First-principles data

When [Sr(C₆H₅O₂)(H₂O)₇]+ in aqueous media (square antiprismatic, singlet, ligand bound by 1 phenolic O, protonated at phenolic O; ligand, in any protonation state: catecholate) is calculated with ωB97M-V/SMD//B3LYP-D4 with no outer waters, the Wiberg bond index between Sr and the ligand's phenolic O is 0.06, the WBI_min(Sr–OH2) is 0.04 and the greatest Sr–Ow Wiberg index among the water ligands is 0.05.

When the gas-phase abstraction Ir(acac)3 + H → Ir(CH3C(O)CHC(CH2)O)(acac)2 + H2 (acac: acetylacetonate) is calculated with ωB97M-V//ωB97X-D3(BJ), the κ_Eck at 100 °C for the highest-lying TS is 4.6, the κ_Eck at 200 °C for the highest-lying TS is 2.5, the κ_Eck at 300 °C for the highest-lying TS is 1.9 and the κ_Eck at 400 °C for the highest-lying TS is 1.6.

We ran binary-encounter-Bethe (BEB) theory on Hartree-Fock orbitals with an ωB97M-V threshold on gaseous Hf(OEt)4 (name: tetraethoxohafnium) (remark: not checked against measurements) and found that its Maxwellian electron-impact ionization rate coefficient at Te = 2 eV is 5.7e-16 m³/s.

We ran rev-vdW-DF2 with HSE06 band edges on a B-on-Zn substitution in MgZn3Se4 (space group P-43m) (ordered structure, atoms exchanged with the bulk elements) (remark: not checked against measurements) and found that its defect formation enthalpy with the Fermi energy at midgap is 2.17 eV and its thermodynamically stable charge state at EF = E_VBM + Eg/2 is 1 e.

We ran HSE06 on a Ca_Al-Hf_Al pair in sapphire (Al₂O₃) (charge +2, spin 1, about C1 symmetry, nucleus: Hf with 6 O at 2.00 to 2.08 Å, part of the defect, 5.36 Å from the atom with the most spin) and found that its spin density integrated over the atom's Voronoi cell is 0.000 electrons.

We ran r²SCAN on Ni₂Al₃ intermetallic (space group P3̄m1) (D5₁₃, tension along [101̄0] with the transverse and shear stresses relaxed to zero) and found that its transverse strain perpendicular to the loading direction and to [1̄21̄0] at 1% tensile strain is -0.1 %, its transverse strain perpendicular to the loading direction and to [1̄21̄0] at 2.5% tensile strain is -0.3 %, its transverse strain perpendicular to the loading direction and to [1̄21̄0] at 5% tensile strain is -0.6 %, its transverse strain perpendicular to the loading direction and to [1̄21̄0] at 7.5% tensile strain is -0.8 %, its transverse strain perpendicular to the loading direction and to [1̄21̄0] at 10% tensile strain is -0.9 % and its transverse strain perpendicular to the loading direction and to [1̄21̄0] at 12.5% tensile strain is -1.0 %.

When MgCp2 adsorbed on bare GaAs(110) (associative (non-dissociative) adsorption at 0.74 nm⁻²) is calculated with ωB97M-V//r²SCAN+rVV10 (remark: the same calculation in r2SCAN+rVV10 missed its lab check; partly dissociated, with a bond stretched by over 18%), the Ead (negative values indicate attraction to the surface) is -1.09 eV.

When C on Si's site next to interstitial Fe in diamond cubic Si (space group Fd-3m) (net spin 3 μB at charge +1 and 2 μB at charge 0, in a metastable form at charge +1) is calculated with r²SCAN (remark: the pair isn't bound at some charges; this method missed its lab check), the donor level (0/1+) above Ev is 0.16 eV and the donor level (0/1+) below Ec is 0.61 eV.

We ran HSE06 on r²SCAN+rVV10 geometries on a free-standing (001) film of 6 cation layers cut from tetragonal (P42/nmc) Hf0.5Zr0.5O2 (indexed on a 3.6 × 3.6 × 5.2 Å cell, Hf and Zr in alternate planes, in-plane lattice relaxed, with areas as cut, bare) (remark: not checked against measurements; the film left that phase as it relaxed, and what it became depends on the search; the k-mesh can miss a band edge) and found that its E_vac − E_CBM averaged over both faces is 3.12 eV.

We ran r²SCAN on a near-interface V_As in a pseudomorphic In₀.₅Ga₀.₅P/GaAs(001) heterostructure (4.9 Å from the interface 1 plane, in GaAs, coordinated to 4 Ga) (remark: one site in one model; the same calculation in HSE06 missed its lab check) and found that its +1/-1 trap level above the GaAs valence band edge is 0.46 eV.

When erbium-doped Hf₀.₅Zr₀.₅O₂ in the polar Pca2_1 phase, Er on 6.25% of cation sites with compensating V_O on 1.56% of O sites (polar-phase (111) in-plane lattice, ε∥ = -2%, this phase in its lowest-energy epitaxial orientation, single quasirandom Hf₁₅Zr₁₅Er₂O₆₃ supercell) is calculated with r²SCAN (remark: not checked against measurements; 4f levels left out), the calculated band gap (counting any defect levels) is 3.84 eV.

When SiH₃(NiPr₂) on an unpassivated rutile SnO₂(110) surface (associative (non-dissociative) adsorption at 0.78 nm⁻²) is calculated with rev-vdW-DF2//r²SCAN+rVV10 (remark: not checked against measurements; depends on the slab's thickness; at best metastable, as a reacted form is lower in r2SCAN+rVV10), the Ead (negative values indicate attraction to the surface) is -1.25 eV.

When interstitial O near the interfaces of the Si(001)/SiO₂/ZrO₂ stack (2.3 Å into the amorphous SiO2 from interface 3, the second interface of SiO2 with ZrO2, bonded to 1 O + 1 Si at charge 0, Fermi level at the VBM of Si, against O2 molecules) is calculated with HISS (remark: one site in one model; not checked against measurements), the defect formation energy in charge state 0 is 0.49 eV.

When a bilayer of H-MoSTe (S-Mo-Te from the bottom) in AbA BcB stacking (sites lettered from the bottom, anions in capitals) is calculated with optB86b-vdW (remark: not checked against measurements; rough, as the gap is nearly or fully closed; sensitive to the choice of valence shells), the interlayer gap Δz between the interfacial atomic planes is 3.158 Å.

We ran r²SCAN on an O atom (neighbours Ga at 1.90 Å (which has 4 O), Ga at 1.90 Å (4 O), Ga at 1.95 Å (4 O); 2.37 Å from the defect) at an O vacancy (charge +2; the missing O was bonded to 2 Ga and 2 Zn; nearest metals Ga at 2.2 Å, Zn at 2.4 Å, Ga at 2.4 Å, Zn at 2.7 Å and Zn at 2.8 Å) in amorphous ternary oxide containing gallium and zinc in a mole ratio of 2 to 1 (remark: not checked against measurements; a learned potential made the glass; without the cell's charged background, about 0.2 eV higher per unit of positive charge; with the core hole its sign may differ) and found that its initial-state contribution to the O 1s binding energy shift from the average over O atoms in the defect-free film is 0.69 eV and its ΔEB(O 1s, initial state) with respect to the same site in the defect-free cell is 1.13 eV.

We ran HSE06 on defect complex of C_O and H near the interface of amorphous Al₂O₃ on amorphous InGaZnO₄ (within non-crystalline InGaZnO₄, 6.9 Å from interface no. 1) (remark: one site in one model; includes a wider rearrangement of the stack; an unsure charge correction; not checked against measurements) and found that its binding energy of H relative to a free H atom (positive if bound), charge state +5 before and after binding is 3.52 eV.

We ran r²SCAN on an O atom (bonded to 1 In, 1 Ga and 1 Zn; 3.22 Å from the defect) at an O vacancy with one H 2.2 Å away (charge -1; as H on metal; the missing O was bonded to 1 Ga and 2 Zn; the metals nearest to the vacant site are Zn at 1.6 Å, Ga at 1.7 Å, Zn at 1.7 Å, Zn at 2.7 Å and Zn at 3.3 Å) in amorphous InGaZnO₄ (a-InGaZnO₄) (remark: not checked against measurements; a learned potential made the glass; it may ionize in a larger cell; metals trap two of the electrons, and in HSE06 such forms are almost never as stable as charge +1; without the cell's charged background, about 0.2 eV higher per unit of positive charge; with the core hole its sign may differ) and found that its initial-state contribution to the O 1s binding energy shift from the average over O atoms in the defect-free film is -0.48 eV and its ΔEB(O 1s, initial state) with respect to the same site in the defect-free cell is -0.29 eV.

We ran r²SCAN on HSE06 geometries on an Al_Hf-Zr_Hf pair in baddeleyite-type HfO₂ (charge 0, spin 1/2, about C1 symmetry, nucleus: Zr with 7 O at 2.05 to 2.42 Å, part of the defect, 4.75 Å from the atom with the most spin) (remark: a lower, rearranged state exists; the isotropic part is numerically unsure by about 3 MHz; the isotropic part lacks core polarization; in a test radical the isotropic part was over 25% off the all-electron value) and found that its isotropic component of the ⁹¹Zr hyperfine tensor is 0.16 MHz.

We ran ωB97X-D3(BJ) on gaseous LaCp2H⁺ (doublet, rearranged, cation of: bis(cyclopentadienyl)hydridolanthanum) and found that its minimum La-C distance is 2.601 Å and its minimum La-H distance is 2.663 Å.

When a Zn_Nb center in niobium carbide NbC (space group Fm3̄m) is calculated with PBEsol on r²SCAN geometries (remark: not checked against measurements; the ideal crystal is unstable in this method), the dissolution energy of Zn with elemental bulk Zn and Nb as reference states is 4.13 eV.

We ran r²SCAN+rVV10 on the etch step (*O)SiF3 + Cl(g) → *O• + SiClF3(g) (Cl• breaking the last Si-O back bond, from the Si side; once the site has reacted with 1 HF) on α-quartz SiO2(0001) with 9.7 F per nm² (1.44 nm² cell) (remark: this method missed its lab check on barriers; semilocal DFT tends to lower or remove radicals' barriers; without the halogen atom's spin-orbit coupling) and found that its TS energy relative to separated reactants is 1.13 eV.

When *Hf(CH₃) → *Hf + *CH₃ on HfN(100), Hf/N-terminated is calculated with RPBE//rev-vdW-DF2, the transition-state energy relative to the adsorbed reactant is 1.10 eV.

We ran HSE06 on a N_O-N_O pair in m-ZrO₂ (charge +2, spin 1, on the O site with 3 Zr at a mean 2.09 Å and the O site with 3 Zr at a mean 2.09 Å, about C1 symmetry, nucleus: N with 1 N at 1.26 Å and 3 Zr at 2.29 to 2.38 Å, part of the defect, 1.26 Å from the atom with the most spin) (remark: the ground state is unsure) and found that its p-orbital spin population in the atom's PAW sphere is 0.451 electrons.

When the gas-phase dissociative electron attachment e⁻ + NbCl4(OSiMe3) → NbCl3(OSiMe3)⁻ + Cl is calculated with ωB97M-V//ωB97X-D3(BJ) (remark: not checked against measurements), the minimum energy thermochemically required for the reaction at 0 K is 1.06 eV.

When cubic SrTiO₃ (Pm-3m) doped with La on 6.25% of the Sr sites (1.0×10²¹ cm⁻³) (periodically doped with neutral impurities, r2SCAN cell parameters from before doping, excluding SOC) is calculated with LAK on r²SCAN geometries (remark: not checked against measurements; forms that distort the whole host were lower), the mean energy of the La f level in the conduction band (above the valence band edge) is 5.18 eV, the bottom of the La f level in the conduction band (above the valence band edge) is 4.95 eV, the top of the La f level in the conduction band (above the valence band edge) is 5.29 eV, the filling of the La f level in the conduction band is 0.0 % and the share on La of the La f level in the conduction band is 79 %.

When the reaction Ru(PhEt)(chd)* → Ru(cyclo[CH2CHCHCHCHCH])(PhEt)* + H* on Ru(10-15) precovered with 1.2 PhEt per nm² (1.69 nm² cell, PhEt: ethylbenzene, chd: 1,3-cyclohexadiene) is calculated with harmonic transition-state theory on rev-vdW-DF2 (remark: this method missed its lab check on clean surfaces' barriers; an adsorbate's ring lies on the surface, and has nearly left its metal; may be too fast, as any rise to the separated fragments isn't counted), the log10 of the forward rate coefficient in s⁻¹ at 200 °C is 10.3, the log10 of the forward rate coefficient in s⁻¹ at 300 °C is 10.8 and the log10 of the forward rate coefficient in s⁻¹ at 400 °C is 11.2.

When the decomposition of surface-bound CH₃OH to surface-bound CH₂OH and H on Mo(321) with 3.6 coadsorbed N(CH₃)₂ per nm² (lateral cell area: 1.11 nm²) is calculated with harmonic transition-state theory on r²SCAN+rVV10//rev-vdW-DF2 (remark: the same calculation in rev-vdW-DF2 missed its lab check on clean surfaces' barriers), the log10 of the forward rate coefficient in s⁻¹ at 200 °C is 4.7, the log10 of the forward rate coefficient in s⁻¹ at 300 °C is 6.1, the log10 of the forward rate coefficient in s⁻¹ at 400 °C is 7.1, the log10 of the reverse rate coefficient in s⁻¹ per surface site at 300 °C, for unit coverages of the reacting species is 2.0 and the log10 of the reactive sticking coefficient at 300 °C, neglecting site blocking by the layer is -6.8.

We ran HSE06 on r²SCAN geometries on an O atom (bonded to 2 In, 1 Ga and 1 Zn; 3.07 Å from the defect) at an O vacancy with one H 2.5 Å away (charge -1; as H on metal; the missing O was bonded to 2 In, 1 Ga and 1 Zn; the metals nearest to the vacant site are In at 1.8 Å, In at 1.9 Å, In at 2.7 Å, In at 3.3 Å and Ga at 3.6 Å) in a-In–Ga–Zn–O with cation ratio In:Ga:Zn = 5:1:3 (remark: such values missed their lab check; a learned potential made the glass; it may ionize in a larger cell; metals trap two of the electrons, and in HSE06 such forms are almost never as stable as charge +1) and found that its ¹⁷O C_Q is -3.68 MHz.

We ran r²SCAN on an O atom (bonded to 1 In and 3 Zn; 3.13 Å from the defect) at an O vacancy holding one H (charge -1; as H on metal; the missing O was bonded to 1 In and 2 Zn; nearest metals Zn at 1.6 Å, Zn at 1.8 Å, In at 1.8 Å, In at 2.8 Å and Zn at 2.8 Å) in amorphous In-Ga-Zn oxide (In:Ga:Zn = 1:1:4) (remark: not checked against measurements; a learned potential made the glass; metals trap two of the electrons, and in HSE06 such forms are almost never as stable as charge +1; without the cell's charged background, about 0.2 eV higher per unit of positive charge; with the core hole its sign may differ) and found that its initial-state contribution to the O 1s binding energy shift from the average over O atoms in the defect-free film is 0.24 eV and its ΔEB(O 1s, initial state) with respect to the same site in the defect-free cell is -0.01 eV.

When a parallel bilayer of GaSe-type AlS on PtS₂ in AbC BccB stacking (stacking notation starts at the bottom, capitals mark anions, common in-plane lattice imposed on the layers) is calculated with rev-vdW-DF2 (remark: not checked against measurements), the energy relative to AbC AbbA stacking is 5.96 meV per unit cell, the interlayer gap Δz between the interfacial atomic planes is 3.091 Å, the electrostatic potential of the top vacuum region relative to the bottom one is 140.4 mV, the rigid-layer shear mode frequency is 17.9 cm-1 and the layer-breathing mode (LBM) frequency for rigid layers is 36.4 cm-1.

When gaseous MoF5(NHtBu) (name: (tert-butylamido)pentafluoromolybdenum) is calculated with G0W0@ωB97X-D3(BJ)//ωB97X-D3(BJ) (remark: not checked against measurements), the binding energy of occupied level 1, counted from the highest, with levels of like energy grouped is 10.9 eV, the binding energy of occupied level 2, counted from the highest, with levels of like energy grouped is 12.4 eV, the binding energy of occupied level 3, counted from the highest, with levels of like energy grouped is 13.2 eV, the binding energy of occupied level 4, counted from the highest, with levels of like energy grouped is 13.3 eV, the binding energy of occupied level 5, counted from the highest, with levels of like energy grouped is 13.8 eV and the binding energy of occupied level 6, counted from the highest, with levels of like energy grouped is 13.9 eV.

When the reaction Ir(MeCp)(cod)* + O* → Ir(cyclo[C(CH2)CHCHCHCH])(cod)* + OH* on Ir(111) precovered with 5.0 O per nm² (1.61 nm² cell, cod: 1,5-cyclooctadiene) is calculated with r²SCAN+rVV10//rev-vdW-DF2 (remark: the same calculation in rev-vdW-DF2 missed its lab check on clean surfaces' barriers; the clean surface's cell may differ in width), the difference in gas-referenced transition-state energy between the covered and clean surfaces (covered − clean) is 0.52 eV.